DFT results

| compound | symmetry | system | measured | functional | remark | result |
|---|---|---|---|---|---|---|
| TaMo3S6Se2 | P3m1, #156 | biaxially strained by -3% in the (0001) plane | - | DFT-PBE | - | electronic DOS in a window of about ±0.4 eV centered on the Fermi energy 0.183 states/eV per atom |
| TaNbC | P-3m1 | -0.75% biaxial strain in the (11-20) plane | - | DFT (LDA) | - | calculated energy band gap 0.00 eV |
| Zr2SnO6 | C2, #5 | - | - | DFT-r2SCAN | doubtful: it includes the strain energy of another functional's geometry | formation enthalpy -2.76 eV/atom |
| AlTi | Pmmm, #47 | ordered variant in P4/mmm | AlTi (phase not stated): band gap = 0 eV (metallic, no gap) | SCAN | - | calculated energy band gap 0.00 eV |
| Al4NiRh2Co | I4mm, #107 | - | - | DFT-PBEsol | - | electronic DOS in a window of about ±0.2 eV centered on the Fermi energy 0.446 states/eV per atom |
| TaAlO4 | P-4m2, #115 | - | - | DFT-HSE06 | - | calculated minimum direct energy gap 4.620 eV |
| chalcopyrite MgSiAs2 | I-42d | - | - | DFT-r2SCAN | - | polycrystalline shear modulus in the Voigt-Reuss-Hill approximation 32.62 GPa; E_VRH 84.09 GPa; single-crystal elastic constant C11 106.8 GPa; single-crystal elastic constant C12 46.19 GPa; single-crystal elastic constant C13 54.60 GPa |
| BaAu4Sb2 | R-3m | - | - | PET-OMAD-S (machine-learned potential) | - | volume per atom 23.4 Å³ per atom |
| MoO3-II | P21/m, #11 | - | MoO3 (orthorhombic, Pnma): formation enthalpy = -745 kJ/mol (298 K) | DFT-r2SCAN | doubtful: it includes the strain energy of another functional's geometry | formation enthalpy -2.03 eV/atom |
| Ga3P2As | Imm2, #44 | - | - | DFT-PBEsol | - | mass per unit volume 4.583 g/cm3; mean nearest-neighbor separation 2.367 angstrom; lattice constant a 3.898 angstrom; unit-cell edge length b 11.69 angstrom; c 5.505 angstrom; average nearest-neighbor distance at the 4-coordinate Ga site 2.386 angstrom |
| In3AlN4 | C2/m | +1% uniaxial strain along [001] | - | DFT-PBEsol | - | volume per atom 11.6 Å³ per atom |
| ordered Hf0.5Ti0.5S2 | - | freestanding sheet, in the HfTiSe4 lattice | - | DFT-r2SCAN | - | mean nearest-neighbor separation 2.492 angstrom; thickness excluding van der Waals radii 2.747 angstrom; average nearest-neighbor distance at the 3-coordinate S site 2.521 angstrom |
| Ga4Mo | Immm, #71 | - | - | DFT-PBEsol | - | lattice constant a 3.852 angstrom; unit-cell edge length b 5.916 angstrom; c 7.392 angstrom; mass per unit volume 7.389 g/cm3; mean nearest-neighbor separation 2.442 angstrom; minimum first-shell coordination distance d_min of Mo 2.820 angstrom |
| Ru4EuP2 | P42/mnm, #136 | - | - | PBE+U | - | largest on-site spin moment 6.610 Bohr magnetons |
| MgCa3F8 | Cmmm, #65 | biaxially strained by -3% in the (010) plane | - | HSE06@PBE | - | calculated energy band gap 8.78 eV |
| VN | P-6m2, #187 | in the WN lattice | - | revPBE | doubtful | electronic DOS in a window of about ±0.2 eV centered on the Fermi energy 0.133 states/eV per atom |